Simulation summary

formula; space group; case; method; remark; result
low quartz (SiO₂); -; nitrogen–gallium complex (NO–GaSi), charge 0, spin 1, about C1 symmetry, nucleus: O with 2 Si at 1.59 to 1.62 Å, 2.63 Å from the atom with the most spin; PBEsol on HSE06 geometries; -; "isotropic ¹⁷O hyperfine coupling a -7.31 MHz; axial ¹⁷O hyperfine coupling b (A∥ = a + 2b) -3.32 MHz; quadrupole coupling eQVzz/h of ¹⁷O -4.71 MHz; net spin on the atom (in its Voronoi cell) 0.046 electrons"
alpha-Al₂O₃; -; hydrogen–hydrogen complex (Hᵢ–Hᵢ), charge +1, spin 1/2, about C1 symmetry, nucleus: O with 4 Al at 1.87 to 2.01 Å and 1 H at 1.94 Å, 1.94 Å from the atom with the most spin; r²SCAN on HSE06 geometries; "this charge is never the stable one; in a test radical the isotropic part was over 25% off the all-electron value"; "isotropic ¹⁷O hyperfine coupling a -34.9 MHz; axial ¹⁷O hyperfine coupling b (A∥ = a + 2b) -10.6 MHz"
monoclinic HfO₂; P2₁/c; substitutional chromium on the hafnium site (CrHf), charge +2, spin 1, about C1 symmetry, nucleus: O with 3 Hf at 2.15 to 2.20 Å and 1 O at 2.38 Å, 2.96 Å from the atom with the most spin; PBEsol on HSE06 geometries; "a lower, rearranged state exists; not a gapped ground state in this method"; "isotropic ¹⁷O hyperfine coupling a -12.7 MHz; axial ¹⁷O hyperfine coupling b (A∥ = a + 2b) -42.8 MHz; quadrupole coupling eQVzz/h of ¹⁷O -7.77 MHz; net spin on the atom (in its Voronoi cell) 0.553 electrons"
monoclinic ZrO₂; -; missing zirconium atom (VZr), charge -1, spin 1/2, about C1 symmetry, nucleus: O with 1 O at 1.31 Å and 2 Zr at 2.20 to 2.39 Å, 1.31 Å from the atom with the most spin; PBEsol on HSE06 geometries; the state is in doubt; "isotropic ¹⁷O hyperfine coupling a -15.8 MHz; axial ¹⁷O hyperfine coupling b (A∥ = a + 2b) -56.4 MHz; quadrupole coupling eQVzz/h of ¹⁷O -12.9 MHz; net spin on the atom (in its Voronoi cell) 0.336 electrons"